{"formula": "orthorhombic MgIrGe", "sg": "Pnma, no. 62", "xc": "r2SCAN", "Im ε_inter at ħω = 3 eV": 11, "Im ε_inter at ħω = 5 eV": 9.2}
{"formula": "rhombohedral YScSe2", "sg": "R3m, no. 160", "xc": "r2SCAN", "optical reflectivity R at 450 nm [%]": 21, "optical reflectivity R at 550 nm [%]": 39, "optical reflectivity R at 633 nm [%]": 57, "optical reflectivity R at 650 nm [%]": 60}
{"formula": "RbSrTaO4", "sg": "P21/m", "xc": "r2SCAN shifted to the HSE06 gap", "refractive index in the long-wavelength limit": 1.67, "ε∞": 2.79, "index of refraction n for 589 nm light": 1.69, "Δn (long-wavelength limit)": 0.064, "birefringence Δn at 589 nm": 0.068, "Abbe number Vd": 46}
{"formula": "orthorhombic ZrGeSi", "sg": "Cmcm, no. 63", "xc": "r2SCAN", "Si–Si nearest-neighbor distance [angstrom]": 2.40, "Ge–Ge nearest-neighbor distance [angstrom]": 2.64, "Zr–Si nearest-neighbor distance [angstrom]": 2.76}
{"formula": "tetragonal Mg5NiAg", "sg": "P4/mmm, no. 123", "xc": "r2SCAN", "Im ε_inter at ħω = 3 eV": 6.0, "Im ε_inter at ħω = 5 eV": 2.0}
{"formula": "Pt2ZrSi", "sg": "Cmcm", "xc": "r2SCAN", "Im ε_inter at ħω = 3 eV": 18, "Im ε_inter at ħω = 5 eV": 9.0}
{"formula": "monoclinic Co4Ni8Pt", "sg": "C2/m, no. 12", "xc": "r2SCAN", "magnetization [T]": 1.12, "spin polarisation P(EF) [%]": -73}
{"formula": "monoclinic Sc3Ag2Zn4", "sg": "C2/m, no. 12", "xc": "r2SCAN", "bandwidth of hyperbolic dispersion [eV]": 0.00, "average interband contribution to Im(ε) in the 800–2500 nm range": 35}
{"formula": "orthorhombic Pb2Ga2S5", "sg": "Pbca, no. 61", "xc": "r2SCAN", "per-atom electron population of the occupied S(3p) states": 4.6, "S 3p-band center vs. VBM (occupied states) [eV]": -2.36}
{"formula": "monoclinic Na2PaPuTe4", "sg": "P2/m, no. 10", "xc": "r2SCAN+rVV10", "formation enthalpy [eV per atom]": -1.2}
{"formula": "tetragonal Y2MgPt3Ge4", "sg": "P-4m2, no. 115", "xc": "r2SCAN", "unscreened free-electron (Drude) plasma energy [eV]": 4.49, "minimum principal-axis bare plasma energy ħω_p,min [eV]": 3.70, "lowest plasmon energy [eV]": 15.95, "solar absorptance at zero transmittance [%]": 44, "light transmittance τv of a 10 nm layer [%]": 31, "bandwidth of hyperbolic dispersion [eV]": 0.00}
{"formula": "orthorhombic Y3Pt4Si4", "sg": "Immm, no. 71", "xc": "r2SCAN", "N_4d(EF) of Y in states/(eV·Y atom)": 0.74, "N_5d(EF) of Pt in states/(eV·Pt atom)": 0.42, "N_3p(EF) of Si in states/(eV·Si atom)": 0.41}
{"formula": "hexagonal Sc10Ga3Bi3", "sg": "P-62m, no. 189", "xc": "r2SCAN", "total magnetic moment per atom [μB per atom]": 0.1}
{"formula": "monoclinic Na3LiNiSeO6", "sg": "C2, no. 5", "xc": "r2SCAN+U", "Nv at 300 K [cm⁻³]": 1e+21, "ΔE to next VB (same spin) [eV]": 0.00, "absolute energy difference between the majority- and minority-spin VBMs [eV]": 0.44}
{"formula": "rhombohedral K3Na3MgCl8", "sg": "R-3m, no. 166", "xc": "r2SCAN+rVV10", "average net Bader charge per K atom [e]": 0.85, "average net Bader charge per Na atom [e]": 0.88, "average net Bader charge per Mg atom [e]": 1.74, "average net Bader charge per Cl atom [e]": -0.87}
{"formula": "rhombohedral Ba2CmSbO6", "sg": "R-3, no. 148", "xc": "r2SCAN", "energy above the convex hull [meV/atom]": 0.0, "E_coh per atom [eV per atom]": 5.57, "mass per unit volume [g/cm3]": 7.84, "total magnetization [μB per formula unit]": 0.00, "SOC-corrected formation energy [eV per atom]": -2.821}